Simulation summary

hybrid DFT (HSE06) run on La2Ag3Ni (space group Pmm2) finished: volume per atom = 24 Å3/atom